| Formula | System | Functional | Electronic DOS in a window of about ±0.2 eV centered on the Fermi energy [states/eV per atom] | Mean Fermi speed [10⁵ m/s] | Strain energy [meV/atom] | avg. in-plane stress (+ = tension) [GPa] |
|---|---|---|---|---|---|---|
| hexagonal close-packed iridium | (11-20)-plane biaxial strain: +1.2% | OFR2 | 1.207 | 5.249 | 8.743 | 8.175 |